Simulation summary

## CoNi2 (space group C2/m), -3% uniaxial strain parallel to [010]
DFT (PBEsol) results
calculated band gap: 0.00 eV

## Cd2SiGeO6 (space group R-3), R-3 order with 0% unlike pairs
vdW-DF3-opt2 results
calculated band gap: 1.97 eV

## RbCuGaF6 (space group P312)
rev-vdW-DF2 results
calculated band gap: 0.00 eV

## CsPbI3 (space group Cmcm), under biaxial strain of -0.8% in the (001) plane
B3LYP results
calculated band gap: 3.52 eV

## Hg2GeSe4 (space group I-42m)
SCAN0 results
calculated band gap: 2.07 eV
measured: Hg2GeSe4 (low-temperature tetragonal, I-4): band gap = 1.17 eV

## As4Te3 (space group R-3m), under biaxial strain of +0.8% in the (0001) plane
DFT (PBEsol) results
calculated band gap: 0.00 eV

## MgSc2GeO6 (space group R3)
hybrid DFT (HSE06) results
calculated band gap: 6.29 eV

## Tl2LiMnH6 (space group P-3m1), at a pressure of 2 GPa
hybrid DFT (HSE06) results
remark: doubtful
calculated band gap: 0.88 eV

## CuAlSe2 (space group Pmn21)
hybrid DFT (HSE06) results
remark: doubtful
calculated band gap: 0.88 eV
measured: CuAlSe2 (I-42d): band gap = 2.7 eV

## Pb4HfZr3S12 (space group Pm)
B1WC results
calculated band gap: 2.19 eV

## TiNi5 (space group C2/m)
vdW-DF-cx results
calculated band gap: 0.00 eV

## BaLaTi2N5 (space group P4/mmm), cell parameters taken from BaLaTi2O5
SCAN results
calculated band gap: 0.00 eV

## Fe3Co2Ni7 (space group C2), +1% biaxial strain in the (001) plane
mBEEF results
calculated band gap: 0.00 eV

## CaInVF6 (space group P312), +2% uniaxial strain parallel to [0001]
DFT (r2SCAN) results
calculated band gap: 1.03 eV

## ordered Zn0.5Hg0.5SnSe2 (space group P2/m)
hybrid DFT (HSE06) results
calculated band gap: 0.00 eV

## Ruddlesden-Popper Ba2SnO4
mBEEF results
calculated band gap: 3.36 eV